Computed values

## molybdenum diselenide, sheet, +1% in-plane biaxial strain
HSE06@PBE results
VBM depth below vacuum: 5.4 eV